Formula & Case & Functional & Remark & Result \\
\hline
SiHCH$_3$ adsorbed on δ-Ni$_2$Si(100) (b < a < c setting) with Ni termination & - & rev-vdW-DF2 & - & minimum bond length from adsorbed-species silicon to surface nickel 2.23 Å; d$_{min}$(Si_ads-Si_surf) 2.86 Å; minimum bond length from adsorbed-species hydrogen to surface nickel 1.61 Å; C–H bond length in the adsorbate 1.10 Å; C–Si bond length in the adsorbate 1.89 Å; Si–H bond length in the adsorbate 1.69 Å \\
adsorbed SiH$_4$ on clean NiAl(110) & coverage 1.08 × 10¹⁴ cm⁻², molecular state & rev-vdW-DF2 & partly dissociated, with a bond stretched by over 18% & min. d(Si–Ni), adsorbate Si to surface Ni 2.32 Å \\
trisilylamine adsorbed on bare NiSi(010), in the setting Pnma, whose b is the shortest axis & coverage 0.89 × 10¹⁴ cm⁻², molecular state & r²SCAN+rVV10 & partly dissociated, with a bond stretched by over 18%; the thin slab distorts; the surface is metastable, as it has a lower form; at best metastable, as a reacted form is lower in r2SCAN+rVV10 & min. d(Si–Ni), adsorbate Si to surface Ni 2.21 Å; min. d(N–Si), adsorbate N to surface Si 1.89 Å; min. d(H–Ni), adsorbate H to surface Ni 1.52 Å; largest Si-H bond length change upon adsorption 0.285 Å; largest Si-N bond length change upon adsorption 0.167 Å \\